Computed values

| Compound | Space group | Functional | Calculated min. direct gap [eV] |
|---|---|---|---|
| Ge(TeO₃)₂ | P3̄ | PBE | 3.09 |